Simulation summary

crystal, space group, case, method, remark, result
m-zirconium dioxide, -, "(H_i–Cl_O) defect complex, charge -1, spin 1/2, on the O site with 3 Zr at a mean 2.09 Å, about C1 symmetry, nucleus: Zr with 7 O at 2.05 to 2.28 Å, 3.17 Å from the atom with the most spin", DD-PBE0 on HSE06 geometries, "hardly checked against measurements for such a metal; the orbital term is left out, and may be large; the isotropic part lacks core polarization", "b(⁹¹Zr) (axial hf coupling, A∥ = a + 2b) -4.55 MHz"
aqueous-phase Si–F bond cleavage by H2O in a Si(SiH3)3–F cluster representing silicon after halogen etching, -, "extra explicit H2O: 2, medium: pure water, mechanism: associative", PBE0-D3(BJ)/SMD//B3LYP-D4, this method missed its lab check, ΔG‡ at 25 °C (maximum rise in G from the reactants or any prior minimum) 75.7 kJ mol⁻¹; base-10 logarithm of the per-bond Eyring rate (s⁻¹) in neat water at 25 °C -0.5
monoclinic hafnia, -, "(W_Hf–La_Hf) defect complex, charge state +2, total spin 1/2, approximate point group C1", HSE06, -, total hafnium spin population -0.03 electrons; total lanthanum spin population 0.02 electrons; total oxygen spin population 1.01 electrons; total tungsten spin population 0.00 electrons
am-In2O3, -, "O atom (bonded to 3 In; 3.60 Å from the defect) at an O vacancy holding one H (charge +1; as H on metal; the missing O was bonded to 4 In; nearest metals In at 2.2 Å, In at 2.3 Å, In at 2.3 Å, In at 2.6 Å and In at 3.9 Å)", r²SCAN, "not checked against measurements; a learned potential made the glass; without the cell's charged background, about 0.2 eV higher per unit of positive charge; with the core hole its sign may differ", "initial-state contribution to the O 1s binding energy shift from the average over O atoms in the defect-free film 0.01 eV; O 1s binding energy shift in the initial-state approximation, relative to the same atom without the defect 0.06 eV"
bare Ru(0001), -, "surface Ru atom (bonded to 9 Ru, and to P of the adsorbate; 0.1 Å above the adsorbate-free surface's top heavy atom) beside intact adsorbed PCl3, coverage 0.99 per nm²", RPBE ΔSCF on r2SCAN+rVV10 geometries, "its lab check passed, but had no case like this; at best metastable, as a reacted form is lower", Ru 3d5/2 core-level binding energy relative to E_F (calibrated against one experimental peak) 279.81 eV; Ru 3d5/2 chemical shift referenced to the substrate's own Ru 3d5/2 line -0.19 eV
clean (010) surface of β-Ga2O3, -, "O atom (in O2; bonded to O, and to Ga of the surface; accepting an H bond from O; one of 2 alike) of reacted H2O2 (split into O2 (on Ga) and 2 × H (on O)), adsorbed at an areal density of 0.73/nm²", PBEsol ΔSCF on r2SCAN+rVV10 geometries, "not checked against measurements; the surface is metastable, as it has a lower form; other products may be lower; less sure, as electrons probably drifted into a level that the hole pulls down", O 1s core-electron binding energy shift (ΔCEBE) from the O with bonded neighbours H and O in H2O2 vapour -3.23 eV
amorphous In-Ga oxide (In:Ga = 1:2), -, "Ga atom (bonded to 5 O; to 6 O without the defect; 3.60 Å from the defect) at interstitial H (charge -1; as H on metal; nearest metals In at 1.7 Å, In at 2.3 Å, Ga at 3.0 Å, In at 3.1 Å and Ga at 3.1 Å)", r²SCAN, "not checked against measurements; a learned potential made the glass; usually not the lowest form at this charge; without the cell's charged background, about 0.2 eV higher per unit of positive charge; with the core hole its sign may differ", "initial-state contribution to the Ga 1s binding energy shift from the average over Ga atoms in the defect-free film -0.16 eV; Ga 1s binding energy shift in the initial-state approximation, relative to the same atom without the defect -0.11 eV"
orthorhombic Pmc2₁ MgZnO2 with Sb at 1.3×10²¹ cm⁻³ on 6.25% of Mg sites, -, "ordered alloy, neutral dopants (periodic supercell), pristine r2SCAN lattice, site symmetry C_s, spin-orbit coupling excluded", LAK on r2SCAN geometries, "not checked against measurements; another form is close in energy, and other methods may prefer it", mean energy of the Sb p level in the conduction band relative to the VBM 4.82 eV; bottom of the Sb p level in the conduction band (above the valence band edge) 4.25 eV; top of the Sb-p-derived conduction-band states above the valence band maximum 5.68 eV; filling fraction of the Sb p level lying in the CB 0.0 %; share on Sb of the Sb p level in the conduction band 34 %
hexagonal indium nitride, -, "B_In, charge +1, 1 unpaired electron, off-site B, no free-carrier scattering, direction-averaged", r2SCAN + T-matrix and Boltzmann transport, this method missed its lab check on dopants that give free carriers; the defect's scattering is probably a little low; leaves out scattering by the defect's spin or reorientation, critical defect concentration for a 10% drop in κ_L at 300 K 3.5e+18 cm⁻³; critical defect concentration for a 50% drop in κ_L at 300 K 5.1e+19 cm⁻³
rhombohedral LAO, -, "Sr_La, spin-polarized, total moment 2 μB at charge state +1 and 1 μB at charge state 0", HISS, such values missed their lab check, vertical emission energy for radiative capture of an electron by the defect in charge state +1 4.40 eV; vertical absorption energy for exciting a valence band electron to the defect at charge +1 1.76 eV
PdSi (palladium monosilicide), Pnma, "freestanding 1.68 nm thick membrane with (100) surface orientation, made, 24-atomic-layer slab, both surfaces Si-terminated, unrelaxed spacing of 0.97 Å to the subsurface Pd layer, T = 300 K, transport along [010]", r²SCAN, not checked against measurements, ballistic Landauer conductance per width 8.63 G₀/nm; ballistic conductance per unit area 0.399 ×10¹⁵ S/m²; ballistic conductance per unit area relative to bulk 0.812; electrical conductivity normalized to the bulk value for the same constant relaxation time 0.529
gaseous AlCl2(OCH2CF3), -, "name: dichloro(2,2,2-trifluoroethoxo)aluminium", binary-encounter-Bethe (BEB) theory on G0W0 levels//ωB97X-D3(BJ), not checked against measurements, "k_ion (Maxwellian electrons, k_BT = 2 eV) 1.9e-16 m³/s; k_ion (Maxwellian electrons, k_BT = 3 eV) 2.1e-15 m³/s; k_ion (Maxwellian electrons, k_BT = 5 eV) 1.6e-14 m³/s; k_ion (Maxwellian electrons, k_BT = 10 eV) 1e-13 m³/s"
TaB2 (tantalum diboride), P6/mmm, "vacancy-mediated Y diffusion, on the Ta sublattice, in a pair with one Ta vacancy", RPBE on r2SCAN geometries, the same calculation in r2SCAN missed its lab check, E_a for diffusion at constant c_v 6.01 eV
amorphous In-Ga-Zn oxide (In:Ga:Zn = 2:3:1), -, "Ga atom (neighbours O at 1.93, 2.01, 2.05, 2.09 and 2.28 Å; H at 1.54 Å; nearest metal Ga at 3.02 Å; 1.54 Å from the defect) at interstitial H (charge -1; as H on metal; nearest metals Ga at 1.5 Å, Ga at 2.5 Å, Ga at 2.7 Å, In at 2.9 Å and In at 3.2 Å)", r²SCAN, "not checked against measurements; a learned potential made the glass; usually not the lowest form at this charge; without the cell's charged background, about 0.2 eV higher per unit of positive charge; with the core hole its sign may differ", "initial-state contribution to the Ga 1s binding energy shift from the average over Ga atoms in the defect-free film -0.63 eV; Ga 1s binding energy shift in the initial-state approximation, relative to the same atom without the defect -0.60 eV"
F/Rh(100) with 20.9 F atoms nm⁻² adsorbed on the originally clean surface, -, surface unit cell of 1.15 nm², r2SCAN+rVV10, "a rebuilt layer, which a real surface needn't reach; from a provisional projection; its electronic state is in doubt; r2SCAN+rVV10's magnetism here may be an artefact", mean F-Rh ICOHP for added fluorine bonded to 2 Rh -2.52 eV; ICOBI_avg (F–Rh) for added F with 2 F–Rh bonds 0.31
reaction Al(CH3)I* → Al(CH3)* + I* on Al-terminated D023-ZrAl3(110), -, -, optB88-vdW//rev-vdW-DF2, this method puts whole depositions too far uphill, Δ_rE for separately adsorbed species -0.16 eV
"TaN(100) (cubic, clean, distorted)", -, "C atom (bonded to 2 H and 2 C; 2.7 Å above the adsorbate-free surface's top heavy atom) of intact adsorbed BuSH, adsorbed at an areal density of 0.65/nm²", r2SCAN ΔSCF on r2SCAN+rVV10 geometries, "its lab check passed, but had no case like this; the thin slab distorts; the surface is metastable, as it has a lower form; the slab is probably too thin, so it may be 0.4 eV off; the hole is probably overscreened in this small cell", C 1s core-level binding energy relative to E_F (calibrated against one experimental peak) 286.13 eV
MoC (molybdenum monocarbide), P-6m2, "vacancy-mediated Pt diffusion, on the Mo sublattice, in a pair with one Mo vacancy", PBEsol on r2SCAN geometries, not checked against measurements; activation energies built on it missed their lab check, "E_m in the (001) plane 3.54 eV; upper bound on the barrier to 3D long-range migration, E_m 3.77 eV; energy of the highest solute–vacancy exchange transition state above the lowest-energy solute–vacancy pair 3.47 eV"
Ti5Si3 (pentatitanium trisilicide), P6_3/mcm, "vacancy-mediated In diffusion, on the Ti sublattice, in a pair with one Ti vacancy", r²SCAN, this method missed its lab check; an upper bound, E_a for diffusion at constant c_v 2.47 eV
beta-Si3N4, P63/m, "C on N's site next to a vacancy of N, on the N site with 3 Si neighbours at a mean 1.74 Å and the N site with 3 Si neighbours at a mean 1.74 Å, net spin 1 μB at charge -1 and 0 μB at charge -2, in a metastable form at charge -1", r2SCAN + one-dimensional multiphonon theory with HSE06 coupling, "the pair isn't bound at some charges; from an extrapolated curve; other routes probably dominate; such values missed their lab check badly, and real capture can be far faster", "σ_p (direct multiphonon, 300 K, q = -2) 3.3e-22 cm²"
AlAs (F-43m) with Te on 1.56% of the As sites (3.4×10²⁰ cm⁻³), -, "periodic array of neutral dopants, at the undoped r2SCAN lattice, no spin-orbit coupling", r²SCAN, not checked against measurements, doping-induced shift of the lowest level of the split conduction band edge -0.089 eV; spectral weight carried by the lowest level arising from the conduction-band-edge splitting 33 %; shift of the second-lowest split CBM level upon doping 0.000 eV; spectral weight of the first excited sublevel of the split conduction band minimum (CBM) 67 %
w-aluminum nitride, -, "(Ti_Al–Ca_Al) defect complex, charge -1, spin 1/2, about Cs symmetry, nucleus: Ti with 4 N at 1.90 to 2.05 Å, part of the defect and with the most spin", HSE06, "transition-metal guests' couplings missed their lab check; the orbital term is left out, and may be large", ⁴⁷Ti anisotropic hyperfine coupling b (A∥ = a + 2b) 15.9 MHz
amorphous Zn2SiO4, -, "reaction Si-O + NH3 → Si-NH2 + H-O of one molecule with one Si-O bond, at one 1.63 Å bond picked for a low transition state, with the attacked Si bonded to 4 O, and the leaving O to 1 Si and 2 Zn at angles of 112° and 141° to the bond", r2SCAN+rVV10, this method missed its lab check on reaction energies; a learned potential made the glass; other bonds change too; the search is unsure in glasses with a metal; the attacked bond doesn't fully break; includes a lasting rearrangement of the glass, reaction Gibbs energy at 25 °C and 1 bar partial pressure of each gas 0.81 eV; reaction Gibbs energy at 400 °C and 1 bar partial pressure of each gas 1.46 eV; reaction Gibbs energy at 900 °C and 1 bar partial pressure of each gas 2.29 eV
low-cristobalite SiO2(101) (single-silanol coverage: 4.9 nm⁻²), -, "loss peak (mostly the O-H stretch of weakly hydrogen-bonded OH bonded to Si) in the infrared difference spectrum (after less before, reacting groups only, field normal to the surface, 20 cm-1 line width) of the step O-Ru(C5H5)(CO)2* + H2O → O-Ru(OH)(CO)2* + CpH (earlier: RuCpEt(CO)2 binds at O-H and loses Et as C2H6), 1.6 nm² supercell", r2SCAN+rVV10, not checked against measurements; the product may have lower forms, "loss of infrared intensity per cell, expressed as that of a single line of equal height 47 km/mol"
H2 adsorbed on Al-terminated γ-TiAl(110) precovered with 4.4 N(CH3)2 per nm², -, 1.37 nm² cell, rev-vdW-DF2, -, H-H bond length of the adsorbed species 0.75 angstrom
"gallium zinc oxide (amorphous, 1 Ga per 1 Zn)", -, "O atom (neighbours Zn at 1.93 Å (which has 4 O), Ga at 1.95 Å (4 O), Zn at 2.07 Å (4 O), Zn at 2.16 Å (4 O)), no defects, quench #8, broadening = 1 eV, energy calibrated to expt. ZnO peak", r2SCAN with a full core hole, not checked against measurements; a learned potential made the glass, height of the only peak in the O K-edge absorption cross-section 1.42 Mb
"bare tetragonal SrTiO3(001), SrO-ended", -, "ordered monolayer of the sulfonic acid C8H18O3S (R-SO3H → RSO3* + H*, R = octyl, H* on a surface anion), molecular coverage 4.95 nm⁻², 3 per periodic cell", rev-vdW-DF2, this kind of calculation missed its lab check; such changes were mostly too negative, "work function change upon coating (vacuum level shift, no band bending) 1.95 eV"
α-aluminum oxide, -, "Te_O, spin-polarized, total moment 0 μB at charge state +6 and 1 μB at charge state +5", HSE06, "it has rearranged away from the named sites; the same atoms are lower as another defect; an unsure charge correction; such barriers missed their lab check, and real ones can be far lower", "ΔE_b for hole capture, q = +5 (classical, from potential energy curves along the configuration coordinate) 0.00 eV; ΔE_b for h⁺ capture (Marcus), initial charge state +5 0.02 eV"
2H-tungsten diselenide, P6_3/mmc, "P_Se, 2H polytype, at the measured lattice, charge 0, C3v symmetry, local vibrational mode: the highest of 2, 2-fold degenerate", r²SCAN, -, fractional contribution of the defect's phosphorus atom to the kinetic energy of the mode 0.86; kinetic energy fraction of the mode localized on the larger contributor of the 2 W neighbors at 2.40 Å from the defect P 0.05; fraction of the mode's kinetic energy on a W atom 2.40 Å from the defect's P atom (smaller fraction of 2 such atoms) 0.05
amorphous In-Zn oxide (In:Zn = 5:1), -, "O atom (bonded to 3 In at 2.12 to 2.16 Å), defect-free, quenched sample 3", HSE06 on r2SCAN geometries, such values missed their lab check; a learned potential made the glass, nuclear quadrupole coupling constant C_Q of ¹⁷O 2.72 MHz
rutile GeO2, P42/mnm, "Si on Ge's site next to a vacancy of O, charge +1, spin 1/2, about C2v symmetry", PBEsol on HSE06 geometries, this charge is never the stable one, total germanium spin population 0.48 electrons; total oxygen spin population 0.49 electrons; total silicon spin population 0.03 electrons
amorphous Al3O3N, -, "reaction Al-N + HCl → Al-Cl + H-N of one molecule with one Al-N bond, at one 1.87 Å bond picked for a low transition state, with the attacked Al bonded to 2 O and 2 N, and the leaving N to 4 Al at angles of 82°, 110° and 156° to the bond", r2SCAN+rVV10, this method missed its lab check on reaction energies; a learned potential made the glass; other bonds change too; the search is unsure in glasses with a metal; the molecule falls apart with no barrier, reaction Gibbs energy at 25 °C and 1 bar partial pressure of each gas 0.83 eV; reaction Gibbs energy at 400 °C and 1 bar partial pressure of each gas 1.43 eV; reaction Gibbs energy at 900 °C and 1 bar partial pressure of each gas 2.21 eV